DFT results

Task: estimate the ωB97M(2) with measured sublimation enthalpies result for the reaction Mo(CH2CHCH2)4(g) + (CH3)2NNH2(g) → Mo(s) + 11/3 CH3CHCH2(g) + CH3NCH2(g) + HCN(g) (remark: the same calculation in ωB97M-V missed its lab check).
Answer: reaction enthalpy at 298 K -0.88 eV